Calculated properties

PBEsol gives scheelite-type MoCaO4 a bulk modulus of 82 GPa. Experiment gives it a bulk modulus of 80 GPa.